Relaxed structures from a DFT study of Fe on Zn's site in Zn4SeS3 (P-43m)

They can include metastable forms and reference structures, such as a clean host or a free molecule. Learned potentials proposed many of the starting structures, and made any amorphous part.

A periodic cell (FeS18Se6Zn23, atomic moments summing to 3.7 μB), relaxed in r2SCAN with forces of up to 0.14 eV/Å left:
48
Lattice="-5.4591 -5.4591 5.4591 -5.4591 5.4591 5.4591 -5.4591 0 -10.9182" pbc="T T T"
Zn -6.86 1.404 -6.866
S -8.185 -2.705 -5.461
Se -5.454 0.01 -5.463
S -8.188 2.729 -5.465
Zn -6.844 -1.392 -4.06
Zn -9.516 1.399 -4.061
Fe -9.487 -4.042 -4.033
S -10.918 -2.706 -2.733
S -8.186 -0.001 -2.73
S -2.722 -0.006 -2.725
S -10.919 2.728 -2.731
S -5.455 2.72 -2.728
Zn -6.864 -4.058 -1.402
Zn -9.518 -1.394 -1.393
Zn -4.061 -1.401 -1.397
Zn -12.323 1.405 -1.403
Zn -6.86 1.398 -1.398
Zn -9.522 4.047 -1.39
S -8.187 -2.73 0.001
Se -16.365 -0.002 0.009
Se -10.916 0.01 -0.001
Se -5.457 0.001 0.001
S -8.185 2.725 0.004
Zn -9.51 -4.061 1.403
Zn -12.301 -1.414 1.39
Zn -6.855 -1.401 1.398
Zn -9.514 1.399 1.405
Zn -4.057 1.403 1.4
Zn -6.853 4.059 1.396
S -5.46 -2.732 2.727
S -13.64 -0.034 2.73
S -8.185 -0.005 2.731
S -2.725 0 2.722
S -10.916 2.726 2.732
S -5.46 2.727 2.726
Zn -4.062 -1.394 4.049
Zn -6.857 -4.058 4.061
Zn -9.521 -1.402 4.058
Zn -6.862 1.403 4.058
Zn -4.069 4.059 4.06
S -8.192 -2.73 5.455
Se -10.919 0.002 5.454
Se -5.461 0.002 5.455
S -8.191 2.728 5.458
Zn -6.855 4.059 6.849
Zn -6.869 -1.394 6.854
Zn -9.518 1.401 6.86
S -8.194 0 8.191

A periodic cell (FeS18Se6Zn23, charge +2), relaxed in r2SCAN with forces of up to 0.10 eV/Å left:
48
Lattice="-5.4591 -5.4591 5.4591 -5.4591 5.4591 5.4591 -5.4591 0 -10.9182" pbc="T T T"
Zn -6.898 -1.424 -9.454
S -8.217 -0.031 -8.156
Zn -6.885 1.327 -6.833
S -8.191 2.714 -5.474
Se -10.922 -0.006 -5.444
Se -5.479 -0.022 -5.432
Se -10.824 -5.374 -5.344
S -8.29 -2.839 -5.338
Fe -9.519 -4.072 -4.047
Zn -6.856 -1.406 -3.988
Zn -9.524 1.381 -4.046
S -10.813 -2.847 -2.823
S -8.195 -0.005 -2.721
S -2.722 0.001 -2.686
S -10.941 2.717 -2.711
S -5.494 2.743 -2.717
Zn -6.846 -4 -1.378
Zn -14.943 -1.422 -1.421
Zn -9.46 -1.407 -1.379
Zn -4.077 -1.386 -1.375
Zn -12.318 1.334 -1.415
Zn -6.857 1.397 -1.38
Zn -9.574 4.034 -1.368
S -8.211 -2.758 0.025
Se -10.919 -0.027 -0.015
Se -5.478 -0.005 0.024
S -8.191 2.75 -0.014
Zn -9.54 -4.068 1.449
Zn -12.303 -1.44 1.354
Zn -6.875 -1.404 1.412
Zn -9.499 1.389 1.391
Zn -4.1 1.391 1.434
Zn -6.876 4.073 1.413
S -13.757 0.099 2.634
S -5.458 -2.765 2.723
S -8.192 -0.006 2.738
S -10.902 2.715 2.727
S -5.478 2.755 2.763
Zn -6.892 -4.01 4.052
Zn -9.534 -1.391 4.059
Zn -4.143 -1.412 4.056
Zn -6.872 1.395 4.062
Se -10.954 -0.004 5.44
S -8.221 -2.757 5.474
S -8.167 2.754 5.463
Zn -6.886 -1.411 6.793
Zn -9.522 1.394 6.817
S -8.189 -0.026 8.17

A periodic cell (FeS18Se6Zn23, charge +2, atomic moments summing to 2 μB), relaxed in r2SCAN with forces of up to 0.14 eV/Å left:
48
Lattice="-5.4591 -5.4591 5.4591 -5.4591 5.4591 5.4591 -5.4591 0 -10.9182" pbc="T T T"
Zn -6.895 -1.399 -9.462
S -8.219 -0.02 -8.154
Zn -6.916 1.352 -6.816
Se -5.47 -0.007 -5.454
S -8.191 2.739 -5.462
Se -10.84 -5.374 -5.351
S -8.203 -2.82 -5.412
Se -10.921 -0.015 -5.443
Zn -9.509 1.388 -4.064
Fe -9.484 -4.007 -4.008
Zn -6.824 -1.412 -4.008
S -10.918 -2.804 -2.785
S -8.184 -0.016 -2.745
S -2.708 -0.003 -2.706
S -10.909 2.739 -2.743
S -5.471 2.735 -2.739
Zn -12.273 1.36 -1.45
Zn -6.807 -3.994 -1.386
Zn -14.94 -1.377 -1.398
Zn -9.476 -1.423 -1.418
Zn -4.061 -1.381 -1.38
Zn -6.856 1.399 -1.402
Zn -9.55 4.057 -1.388
S -8.199 -2.753 -0.006
Se -10.885 -0.012 -0.045
Se -5.471 0.005 0.012
S -8.177 2.759 -0.031
Zn -12.259 -1.421 1.337
Zn -9.518 -4.064 1.423
Zn -6.865 -1.405 1.397
Zn -9.471 1.391 1.371
Zn -4.097 1.401 1.434
Zn -6.852 4.071 1.396
S -13.676 0.048 2.637
S -5.461 -2.756 2.728
S -8.173 -0.003 2.728
S -10.869 2.72 2.713
S -5.461 2.772 2.77
Zn -6.907 -4.002 4.043
Zn -9.521 -1.391 4.037
Zn -4.118 -1.422 4.064
Zn -6.865 1.406 4.058
Se -10.926 0 5.432
S -8.227 -2.746 5.469
S -8.16 2.76 5.466
Zn -6.92 -1.392 6.807
Zn -9.519 1.413 6.825
S -8.192 0.007 8.173

A periodic cell (FeS18Se6Zn23, charge +2, atomic moments summing to 3.7 μB), relaxed in r2SCAN with forces of up to 0.12 eV/Å left:
48
Lattice="-5.4591 -5.4591 5.4591 -5.4591 5.4591 5.4591 -5.4591 0 -10.9182" pbc="T T T"
Zn -6.887 -1.416 -9.468
Zn -6.883 1.368 -6.837
Se -5.459 -0.011 -5.459
S -8.184 2.731 -5.468
Se -10.889 -5.439 -5.426
S -8.206 -2.752 -5.448
Zn -9.513 1.41 -4.062
Fe -9.5 -4.042 -4.049
Zn -6.836 -1.383 -4.022
S -10.895 -2.755 -2.752
S -8.191 0.001 -2.737
S -2.714 0.003 -2.708
S -10.919 2.727 -2.729
S -5.46 2.727 -2.729
Zn -6.82 -4.022 -1.374
Zn -14.936 -1.41 -1.424
Zn -9.472 -1.384 -1.377
Zn -4.061 -1.399 -1.396
Zn -12.298 1.364 -1.434
Zn -6.85 1.41 -1.39
Zn -9.537 4.032 -1.375
S -8.191 -2.747 0.001
Se -10.917 -0.012 -0.011
Se -5.463 -0.005 0.003
S -8.184 2.733 0.002
Zn -9.525 -4.066 1.41
Zn -12.291 -1.426 1.379
Zn -6.866 -1.404 1.398
Zn -9.505 1.386 1.39
Zn -4.077 1.405 1.407
Zn -6.859 4.069 1.402
S -5.462 -2.74 2.721
S -13.675 0.013 2.7
S -8.174 0.001 2.734
S -2.74 -0.002 2.738
S -10.905 2.721 2.721
S -5.457 2.754 2.741
Zn -6.887 -4.009 4.043
Zn -9.512 -1.397 4.045
Zn -4.103 -1.387 4.031
Zn -6.864 1.418 4.05
Se -10.915 -0.009 5.448
S -8.197 -2.73 5.465
Se -5.458 0.005 5.455
S -8.172 2.748 5.461
Zn -6.878 -1.38 6.824
Zn -9.52 1.409 6.838
S -8.19 -0.003 8.171

A periodic cell (FeS18Se6Zn23, charge +4, atomic moments summing to 2.3 μB), relaxed in r2SCAN with forces of up to 0.16 eV/Å left:
48
Lattice="-5.4591 -5.4591 5.4591 -5.4591 5.4591 5.4591 -5.4591 0 -10.9182" pbc="T T T"
Zn -6.894 -1.414 -9.467
Zn -6.905 1.369 -6.824
Se -10.905 -0.008 -5.455
Se -5.464 -0.005 -5.457
S -8.188 2.739 -5.461
Se -10.875 -5.415 -5.417
S -8.215 -2.772 -5.437
Zn -9.509 1.408 -4.053
Fe -9.492 -4.044 -4.039
Zn -6.844 -1.401 -4.011
S -10.895 -2.77 -2.773
S -8.186 -0.011 -2.731
S -2.727 -0.001 -2.719
S -10.91 2.736 -2.732
Zn -6.83 -4.015 -1.39
Zn -14.931 -1.409 -1.432
Zn -9.472 -1.405 -1.382
Zn -4.061 -1.397 -1.397
Zn -12.28 1.363 -1.445
Zn -6.848 1.41 -1.391
Zn -9.54 4.024 -1.366
S -8.191 -2.748 0.004
Se -10.904 -0.009 -0.011
Se -5.463 -0.005 0.009
S -8.17 2.742 -0.008
Zn -9.525 -4.058 1.428
Zn -12.284 -1.434 1.379
Zn -6.873 -1.413 1.411
Zn -9.485 1.398 1.388
Zn -4.08 1.421 1.413
Zn -6.865 4.074 1.406
S -10.92 -2.722 2.738
S -5.46 -2.749 2.716
S -13.67 0.023 2.699
S -8.171 0.008 2.731
S -2.745 -0.001 2.734
S -10.897 2.721 2.719
S -5.46 2.757 2.746
Zn -6.9 -4.021 4.027
Zn -9.505 -1.389 4.041
Zn -4.11 -1.401 4.018
Zn -6.867 1.423 4.056
Se -10.915 0.001 5.443
S -8.205 -2.742 5.455
S -8.168 2.753 5.462
Zn -6.909 -1.386 6.808
Zn -9.516 1.416 6.836
S -8.185 0.003 8.171

A periodic cell (FeS18Se6Zn23, charge +4, atomic moments summing to 3.7 μB), relaxed in r2SCAN:
48
Lattice="-5.4591 -5.4591 5.4591 -5.4591 5.4591 5.4591 -5.4591 0 -10.9182" pbc="T T T"
Zn -6.894 -1.399 -9.468
S -8.199 -0.002 -8.171
Zn -6.904 1.391 -6.834
Se -5.481 -0.007 -5.468
S -8.188 2.746 -5.457
Se -10.87 -5.413 -5.412
S -8.214 -2.781 -5.445
Se -10.904 -0.007 -5.438
Zn -9.512 1.422 -4.052
Fe -9.5 -4.039 -4.046
Zn -6.842 -1.402 -4.009
S -10.894 -2.77 -2.762
S -13.637 0 -2.735
S -8.191 -0.012 -2.747
S -2.72 -0.008 -2.72
S -10.91 2.753 -2.731
Zn -6.819 -4.027 -1.378
Zn -14.939 -1.393 -1.418
Zn -9.46 -1.391 -1.382
Zn -4.061 -1.415 -1.397
Zn -12.288 1.39 -1.447
Zn -6.86 1.404 -1.406
Zn -9.529 4.057 -1.378
S -8.195 -2.75 -0.005
Se -10.911 -0.008 -0.029
Se -5.468 -0.003 -0.002
S -8.186 2.737 -0.021
Zn -9.521 -4.064 1.428
Zn -12.29 -1.402 1.379
Zn -6.865 -1.422 1.405
Zn -9.484 1.392 1.395
Zn -4.082 1.409 1.409
Zn -6.86 4.043 1.403
S -10.932 -2.723 2.718
S -5.451 -2.745 2.728
S -13.677 0.035 2.69
S -8.173 -0.006 2.733
S -10.906 2.716 2.716
S -5.448 2.752 2.758
Zn -6.896 -4.025 4.021
Zn -9.508 -1.422 4.046
Zn -4.112 -1.387 4.032
Zn -6.868 1.414 4.055
Se -10.91 -0.011 5.448
S -8.191 -2.747 5.463
S -8.16 2.75 5.475
Zn -6.904 -1.389 6.82
Zn -9.518 1.408 6.841

A periodic cell (FeS18Se6Zn23, charge -2, atomic moments summing to 2.1 μB), relaxed in r2SCAN:
48
Lattice="-5.4591 -5.4591 5.4591 -5.4591 5.4591 5.4591 -5.4591 0 -10.9182" pbc="T T T"
Zn -6.858 1.423 -6.877
Zn -9.466 -1.44 -6.827
Se -10.911 -0.012 -5.454
Se -5.445 -0.002 -5.471
S -8.191 2.736 -5.457
Se -10.834 -5.382 -5.389
S -8.219 -2.775 -5.421
Zn -6.881 -1.426 -4.121
Zn -9.503 1.418 -4.052
Zn -12.259 4.104 -4.111
Fe -9.523 -3.908 -3.979
Zn -12.308 -1.415 -4.011
S -10.935 -2.737 -2.72
S -8.178 -0.015 -2.73
S -2.713 -0.025 -2.732
S -10.894 2.746 -2.744
S -5.442 2.706 -2.729
Zn -6.901 -4.097 -1.462
Zn -9.459 4.115 -1.464
Zn -9.556 -1.423 -1.423
Zn -4.051 -1.422 -1.411
Zn -6.867 1.392 -1.408
Zn -12.339 1.465 -1.392
S -8.179 -2.734 -0.006
Se -10.934 -0.002 0
Se -5.457 -0.018 -0.009
S -8.187 2.724 0
Zn -9.504 -4.074 1.389
Zn -6.857 -1.421 1.4
Zn -9.534 1.39 1.385
Zn -4.045 1.385 1.398
Zn -6.845 4.037 1.389
Zn -12.377 -1.357 1.46
S -5.464 -2.737 2.732
S -8.193 -0.016 2.728
S -2.732 -0.014 2.718
S -13.712 0.089 2.66
S -10.913 2.731 2.719
S -5.466 2.701 2.718
Zn -6.812 -4.123 4.106
Zn -9.521 -1.425 4.068
Zn -6.851 1.376 4.066
Zn -4.109 4.094 4.103
Se -10.919 0.001 5.449
S -8.181 2.72 5.449
S -8.182 -2.737 5.46
Zn -9.51 1.398 6.868
S -8.199 0.006 8.196

A periodic cell (FeS18Se6Zn23, charge -4), relaxed in r2SCAN with forces of up to 0.15 eV/Å left:
48
Lattice="-5.4591 -5.4591 5.4591 -5.4591 5.4591 5.4591 -5.4591 0 -10.9182" pbc="T T T"
Zn -6.782 -1.306 -9.501
Zn -6.9 1.433 -6.872
Zn -9.427 -1.475 -6.742
Se -5.393 0.051 -5.493
S -8.255 2.73 -5.474
Se -10.941 -0.024 -5.41
S -8.234 -2.79 -5.317
Se -10.77 -5.277 -5.245
Zn -6.842 -1.377 -4.154
Zn -12.409 -1.372 -3.961
Zn -9.553 1.456 -4.021
Fe -9.282 -3.824 -3.711
S -11.118 -2.833 -2.845
S -8.143 0.095 -2.772
S -2.69 -0.008 -2.653
S -10.997 2.704 -2.69
S -5.43 2.716 -2.709
Zn -9.113 -1.981 -2.11
Zn -7.416 -3.689 -2.039
Zn -4.048 -1.424 -1.375
Zn -6.86 1.43 -1.391
Zn -9.486 4.007 -1.423
Zn -15.056 -1.291 -1.292
Zn -12.364 1.413 -1.223
Se -10.833 -0.11 -0.113
Se -5.467 -0.01 0.042
S -8.167 2.699 0.076
S -8.154 -2.684 0.157
Zn -12.287 -1.381 1.342
Zn -9.446 -4.036 1.431
Zn -9.59 1.311 1.354
Zn -4.062 1.423 1.432
Zn -6.822 4.121 1.381
Zn -6.878 -1.402 1.511
S -13.723 -0.194 2.624
S -2.782 -0.019 2.738
S -10.829 2.774 2.681
S -5.456 -2.717 2.818
S -8.206 0.029 2.806
S -5.475 2.762 2.772
Zn -9.606 -1.354 4.124
Zn -6.855 1.413 4.119
Zn -6.795 -4.092 4.201
Se -11.039 0.117 5.378
S -8.243 -2.706 5.456
S -8.184 2.749 5.525
Zn -9.612 1.377 6.866
S -8.273 0.068 8.247

A periodic cell (FeS18Se6Zn23, charge -3, atomic moments summing to 1 μB), relaxed in r2SCAN with forces of up to 0.17 eV/Å left:
48
Lattice="-5.4591 -5.4591 5.4591 -5.4591 5.4591 5.4591 -5.4591 0 -10.9182" pbc="T T T"
Zn -6.793 -1.323 -9.506
Zn -6.904 1.393 -6.878
Zn -9.47 -1.475 -6.739
Se -5.383 0.049 -5.507
S -8.234 2.708 -5.481
Se -10.949 0.005 -5.426
S -8.219 -2.779 -5.329
Se -10.775 -5.29 -5.233
Zn -6.824 -1.366 -4.163
Zn -9.545 1.434 -4.021
Fe -9.345 -3.874 -3.647
S -11.158 -2.748 -2.81
S -8.134 0.063 -2.78
S -10.971 2.711 -2.687
S -5.426 2.697 -2.714
S -2.682 -0.021 -2.65
Zn -7.404 -3.682 -1.969
Zn -9.146 -1.953 -2.024
Zn -4.064 -1.416 -1.375
Zn -6.861 1.417 -1.391
Zn -9.478 4.026 -1.433
Zn -15.041 -1.295 -1.288
Zn -12.342 1.394 -1.239
Se -10.814 -0.11 -0.121
Se -5.477 -0.006 0.042
S -8.172 2.716 0.041
S -8.158 -2.687 0.167
Zn -12.235 -1.427 1.311
Zn -9.586 1.332 1.346
Zn -9.442 -4.063 1.446
Zn -4.076 1.412 1.445
Zn -6.812 4.127 1.356
Zn -6.876 -1.388 1.515
S -13.627 -0.208 2.633
S -10.858 2.775 2.676
S -5.469 -2.725 2.818
S -8.212 0.046 2.797
S -2.789 -0.04 2.756
S -5.469 2.781 2.765
Zn -9.611 -1.346 4.114
Zn -6.865 1.44 4.099
Zn -6.804 -4.094 4.206
Se -11.023 0.128 5.373
S -8.266 -2.713 5.46
S -8.183 2.761 5.518
Zn -6.984 -1.345 6.893
Zn -9.609 1.39 6.861
S -8.267 0.069 8.233

A periodic cell (FeS18Se6Zn23, charge -1, atomic moments summing to 2.8 μB), relaxed in r2SCAN with forces of up to 0.17 eV/Å left:
48
Lattice="-5.4591 -5.4591 5.4591 -5.4591 5.4591 5.4591 -5.4591 0 -10.9182" pbc="T T T"
Zn -6.843 1.424 -6.884
Zn -9.487 -1.408 -6.843
Zn -9.53 4.075 -6.836
S -8.196 -2.734 -5.455
Se -5.454 0.009 -5.464
S -8.181 2.724 -5.455
Se -10.902 -5.451 -5.449
Zn -6.874 -1.412 -4.099
Zn -9.517 1.401 -4.06
Fe -9.496 -4.04 -4.038
Zn -12.298 -1.413 -4.021
S -10.907 -2.736 -2.735
S -5.467 -2.732 -2.731
S -8.182 -0.001 -2.733
S -2.723 -0.012 -2.73
S -10.913 2.729 -2.731
S -5.457 2.722 -2.734
Zn -6.877 -4.086 -1.409
Zn -9.549 -1.407 -1.42
Zn -4.062 -1.411 -1.408
Zn -12.335 1.433 -1.385
Zn -6.862 1.398 -1.402
Zn -9.499 4.085 -1.424
S -8.192 -2.727 -0.003
Se -10.92 0.008 0.003
Se -5.454 -0.004 -0.001
S -8.191 2.727 -0.002
Zn -9.512 -4.064 1.396
Zn -12.338 -1.376 1.422
Zn -6.857 -1.412 1.396
Zn -9.526 1.403 1.399
Zn -4.051 1.403 1.398
Zn -6.854 4.049 1.395
S -5.461 -2.727 2.733
S -13.648 0.013 2.728
S -8.19 -0.007 2.727
S -2.732 0.001 2.719
S -5.456 2.728 2.729
Zn -6.838 -4.088 4.083
Zn -9.523 -1.411 4.062
Zn -6.857 1.399 4.059
S -8.185 -2.724 5.459
Se -10.909 -0.004 5.466
Se -5.464 -0.002 5.457
S -8.187 2.73 5.454
Zn -6.836 4.077 6.837
Zn -9.515 1.408 6.865
S -8.192 0.007 8.187

A periodic cell (FeS18Se6Zn23, charge +1, atomic moments summing to 4.5 μB), relaxed in r2SCAN with forces of up to 0.12 eV/Å left:
48
Lattice="-5.4591 -5.4591 5.4591 -5.4591 5.4591 5.4591 -5.4591 0 -10.9182" pbc="T T T"
Zn -6.88 1.371 -6.839
Se -5.456 -0.001 -5.453
S -8.185 2.731 -5.463
Se -10.899 -5.441 -5.44
S -8.201 -2.751 -5.444
Fe -9.505 -4.054 -4.052
Zn -9.511 1.395 -4.059
Zn -6.84 -1.384 -4.03
S -10.897 -2.752 -2.748
S -8.182 0.005 -2.728
S -2.725 -0.006 -2.721
S -10.921 2.73 -2.738
Zn -6.829 -4.036 -1.381
Zn -14.951 -1.415 -1.422
Zn -9.481 -1.388 -1.387
Zn -4.064 -1.393 -1.389
Zn -12.293 1.37 -1.426
Zn -6.854 1.408 -1.392
Zn -9.543 4.037 -1.379
S -8.186 -2.736 0
Se -10.909 -0.006 -0.006
Se -5.466 0 0.002
S -8.185 2.74 -0.002
Zn -9.512 -4.054 1.412
Zn -12.291 -1.419 1.381
Zn -6.856 -1.399 1.399
Zn -1.429 -1.413 1.424
Zn -9.504 1.398 1.4
Zn -4.079 1.407 1.399
Zn -6.853 4.068 1.399
S -10.919 -2.726 2.733
S -5.453 -2.738 2.727
S -13.663 0.014 2.714
S -8.183 -0.004 2.725
S -2.741 0.001 2.734
S -10.909 2.728 2.724
S -5.461 2.742 2.742
Zn -6.883 -4.031 4.037
Zn -4.098 -1.385 4.046
Zn -9.51 -1.398 4.053
Zn -6.867 1.403 4.052
Se -10.915 -0.009 5.448
S -8.189 -2.734 5.465
Se -5.459 0.012 5.459
S -8.18 2.737 5.458
Zn -6.872 -1.383 6.826
Zn -9.521 1.402 6.842
S -8.187 -0.001 8.178

A periodic cell (FeS18Se6Zn23, charge +3, atomic moments summing to 1.1 μB), relaxed in r2SCAN with forces of up to 0.21 eV/Å left:
48
Lattice="-5.4591 -5.4591 5.4591 -5.4591 5.4591 5.4591 -5.4591 0 -10.9182" pbc="T T T"
Zn -6.921 -1.43 -9.448
Zn -6.924 1.313 -6.807
S -8.189 2.736 -5.473
Se -10.916 -0.007 -5.438
Se -5.474 -0.014 -5.444
Se -10.806 -5.358 -5.326
S -8.285 -2.824 -5.349
Zn -9.512 1.391 -4.055
Fe -9.477 -4.055 -4.027
Zn -6.84 -1.39 -3.974
S -10.801 -2.834 -2.839
S -8.182 0.009 -2.728
S -2.721 -0.003 -2.694
S -10.933 2.73 -2.726
S -5.476 2.738 -2.716
Zn -12.285 1.312 -1.458
Zn -6.809 -3.972 -1.37
Zn -14.939 -1.419 -1.431
Zn -9.427 -1.401 -1.39
Zn -4.072 -1.383 -1.376
Zn -6.845 1.406 -1.376
Zn -9.575 4.008 -1.348
S -8.203 -2.76 0.017
Se -10.904 -0.026 -0.032
Se -5.479 -0.009 0.018
S -8.178 2.749 -0.01
Zn -12.254 -1.458 1.339
Zn -9.533 -4.064 1.445
Zn -6.873 -1.403 1.41
Zn -9.479 1.384 1.381
Zn -4.119 1.402 1.424
Zn -6.87 4.078 1.41
S -13.74 0.066 2.633
S -5.456 -2.766 2.723
S -8.181 -0.005 2.737
S -2.762 -0.016 2.749
S -10.884 2.717 2.709
S -5.478 2.762 2.766
Zn -6.93 -3.98 4.017
Zn -9.523 -1.386 4.048
Zn -4.153 -1.396 4.039
Zn -6.87 1.399 4.058
Se -10.948 -0.007 5.429
S -8.223 -2.754 5.478
S -8.164 2.753 5.459
Zn -6.908 -1.39 6.783
Zn -9.529 1.401 6.805
S -8.202 -0.014 8.164

A periodic cell (FeS18Se6Zn23, charge +3, atomic moments summing to 3 μB), relaxed in r2SCAN with forces of up to 0.12 eV/Å left:
48
Lattice="-5.4591 -5.4591 5.4591 -5.4591 5.4591 5.4591 -5.4591 0 -10.9182" pbc="T T T"
Zn -6.899 -1.413 -9.475
Zn -6.901 1.368 -6.831
S -8.195 2.732 -5.462
Se -10.896 -5.443 -5.42
S -8.22 -2.764 -5.447
Se -10.922 -0.008 -5.438
Se -5.488 -0.021 -5.45
Zn -9.521 1.418 -4.053
Fe -9.507 -4.056 -4.041
Zn -6.857 -1.411 -4.004
S -10.907 -2.76 -2.753
S -13.65 -0.015 -2.724
S -8.204 -0.016 -2.735
S -2.731 -0.009 -2.71
S -10.929 2.732 -2.724
S -5.476 2.726 -2.726
Zn -6.838 -4.031 -1.367
Zn -9.484 -1.403 -1.369
Zn -4.068 -1.413 -1.391
Zn -12.301 1.364 -1.425
Zn -6.87 1.403 -1.398
Zn -9.551 4.029 -1.359
S -8.205 -2.756 0.009
Se -10.919 -0.022 -0.005
Se -5.483 -0.017 0.001
S -8.197 2.719 0.001
Zn -9.54 -4.074 1.429
Zn -12.307 -1.425 1.393
Zn -6.876 -1.423 1.418
Zn -9.508 1.384 1.41
Zn -4.091 1.386 1.408
Zn -6.876 4.043 1.413
S -5.461 -2.747 2.739
S -13.684 -0.003 2.716
S -8.186 -0.014 2.748
S -2.747 -0.011 2.742
S -10.919 2.713 2.733
S -5.46 2.734 2.75
Zn -6.902 -4.031 4.04
Zn -4.114 -1.385 4.042
Zn -9.529 -1.415 4.068
Zn -6.874 1.408 4.06
S -8.205 -2.75 5.47
Se -10.928 -0.011 5.466
S -8.182 2.736 5.475
Zn -6.906 -1.398 6.831
Zn -9.518 1.394 6.862
Zn -9.507 -1.407 9.508

A periodic cell (FeS18Se6Zn23, charge +3, atomic moments summing to 4.5 μB), relaxed in r2SCAN with forces of up to 0.10 eV/Å left:
48
Lattice="-5.4591 -5.4591 5.4591 -5.4591 5.4591 5.4591 -5.4591 0 -10.9182" pbc="T T T"
Zn -6.9 -1.417 -9.453
S -8.211 -0.014 -8.163
Zn -6.903 1.378 -6.831
Se -5.484 -0.021 -5.451
S -8.198 2.719 -5.454
Se -10.891 -5.435 -5.416
S -8.224 -2.772 -5.441
Fe -9.51 -4.051 -4.036
Zn -6.853 -1.401 -4.004
Zn -9.527 1.392 -4.048
Zn -4.081 1.379 -4.02
S -10.911 -2.768 -2.748
S -8.211 -0.022 -2.728
S -2.724 -0.006 -2.701
S -10.924 2.728 -2.722
S -5.483 2.719 -2.72
Zn -6.844 -4.044 -1.375
Zn -14.937 -1.414 -1.416
Zn -9.482 -1.406 -1.363
Zn -4.072 -1.415 -1.388
Zn -12.305 1.38 -1.435
Zn -6.875 1.384 -1.391
Zn -9.544 4.034 -1.366
S -8.206 -2.765 0.017
Se -10.927 -0.016 -0.011
Se -5.47 -0.011 0.014
S -8.194 2.726 -0.001
Zn -12.302 -1.429 1.384
Zn -6.878 -1.418 1.41
Zn -9.506 1.383 1.403
Zn -4.091 1.405 1.42
Zn -6.877 4.044 1.415
S -5.464 -2.743 2.725
S -13.684 -0.001 2.704
S -8.19 -0.007 2.74
S -10.915 2.708 2.729
S -5.467 2.75 2.758
Zn -6.889 -4.019 4.046
Zn -9.528 -1.418 4.052
Zn -4.124 -1.392 4.05
Zn -6.87 1.399 4.067
S -8.212 -2.746 5.467
Se -10.928 -0.019 5.459
Se -5.476 -0.003 5.471
S -8.174 2.748 5.471
Zn -6.899 -1.401 6.822
Zn -9.528 1.404 6.841
S -8.188 -0.011 8.182

A periodic cell (FeS36Se12Zn47, atomic moments summing to 3.7 μB), relaxed in r2SCAN:
96
Lattice="5.4591 10.9182 5.4591 5.4591 5.4591 -10.9182 -5.4591 10.9182 -5.4591" pbc="T T T"
Se 0.025 16.389 -16.343
Fe 1.426 17.8 -14.945
S 2.735 21.839 -13.64
Zn 1.39 14.967 -12.321
Se 0.004 10.925 -10.914
S 2.722 13.646 -10.919
Se 0.008 16.385 -10.922
S 2.722 19.105 -10.93
Zn 4.048 9.522 -9.526
Zn 1.403 12.318 -9.507
Zn -1.404 14.983 -9.533
Zn 4.057 14.979 -9.527
Zn 1.406 17.777 -9.511
Zn 4.054 20.437 -9.531
S 2.733 5.457 -8.189
S 5.45 8.199 -8.196
S -2.73 10.917 -8.183
S 2.73 10.918 -8.184
S 5.456 13.649 -8.194
S -0.01 13.652 -8.195
S 2.733 16.373 -8.186
S 5.453 19.108 -8.195
S 2.733 21.831 -8.186
S 5.45 24.563 -8.193
Zn 4.057 6.859 -6.863
Zn 1.385 9.525 -6.863
Zn 6.849 9.526 -6.861
Zn -1.406 12.322 -6.859
Zn 4.06 12.32 -6.858
Zn 1.389 14.98 -6.864
Zn 6.851 14.98 -6.862
Zn 4.059 17.778 -6.857
Zn 1.39 20.438 -6.863
Zn 6.85 20.437 -6.863
Zn 4.057 23.234 -6.857
Se 0.004 5.465 -5.455
S 2.724 8.192 -5.47
Se -0.005 10.926 -5.452
Se 5.463 10.928 -5.453
S 2.722 13.65 -5.464
S 8.18 13.646 -5.463
S -2.731 13.658 -5.454
Se 0.01 16.391 -5.455
Se 5.462 16.383 -5.455
S 2.727 19.112 -5.464
S 8.187 19.106 -5.465
Zn 1.413 6.857 -4.056
Zn -1.396 9.501 -4.07
Zn 4.055 9.521 -4.071
Zn 1.406 12.317 -4.052
Zn -1.396 14.992 -4.066
Zn 4.055 14.979 -4.069
Zn 9.515 14.977 -4.074
Zn 1.412 17.781 -4.051
Zn 6.866 17.778 -4.053
Zn 4.055 20.442 -4.066
Zn 6.865 12.319 -4.048
S -2.725 5.456 -2.725
S 2.735 5.457 -2.728
S 0.004 8.183 -2.735
S 5.452 8.191 -2.736
S -2.732 10.895 -2.742
S 2.733 10.915 -2.726
S -0.01 13.647 -2.736
S 5.454 13.652 -2.733
S 2.731 16.371 -2.726
S -0.004 19.108 -2.735
S 5.453 19.108 -2.735
Zn 1.398 4.058 -1.405
Zn -1.398 6.86 -1.398
Zn 4.059 6.86 -1.398
Zn 1.391 9.521 -1.402
Zn -1.409 12.312 -1.408
Zn 4.061 12.319 -1.399
Zn 1.388 14.977 -1.404
Zn 6.851 14.983 -1.405
Zn -1.397 17.779 -1.396
Zn 4.06 17.774 -1.402
Zn 1.384 20.44 -1.4
Se 0.002 5.462 0
S 2.724 8.191 -0.003
Se 0.001 10.926 0.002
Se 5.462 10.924 0.004
S 2.724 13.649 -0.005
S 8.182 13.65 -0.005
Se 0.005 16.384 0.006
S 2.724 19.102 -0.01
Zn 1.406 6.856 1.407
Zn 4.055 9.521 1.393
Zn 1.409 12.317 1.409
Zn 6.865 12.319 1.408
Zn 4.056 14.978 1.392
Zn 1.409 17.778 1.409
S 2.739 10.918 2.74
S 5.454 13.648 2.729
Zn 4.074 12.311 4.074
